We ran LAK ΔSCF on r²SCAN geometries on an O atom (neighbours Ga at 1.83 Å (which has 4 O), Ga at 1.92 Å (4 O), In at 2.06 Å (5 O); 1.38 Å from the defect) at an O vacancy (charge +2; the missing O was bonded to 1 In, 2 Ga and 1 Zn; nearest metals Ga at 2.1 Å, Ga at 2.2 Å, In at 2.5 Å, Zn at 2.8 Å and Ga at 3.7 Å) in amorphous InGaZnO4 of low density (5.53 g/cm³) (remark: not checked against measurements; a learned potential made the glass; without the cell's charged background, about 0.2 eV higher per unit of positive charge) and found that its E_B(O 1s) − ⟨E_B(O 1s, defect-free film)⟩ is 0.73 eV.
We ran r²SCAN ΔSCF on As on Si's site next to interstitial F in alpha-quartz SiO2 (space group P3221) (charge 0, atom: O with 1 Si at 1.65 Å and 1 As at 1.73 Å, 1.7 Å from the defect) (remark: such values missed their lab check) and found that its O 1s core-electron binding energy shift (ΔCEBE) relative to the pristine lattice is 0.14 eV, its O 1s initial-state CLS vs. defect-free bulk is 0.66 eV and its final-state contribution to the O 1s core-level shift relative to the perfect crystal is -0.52 eV.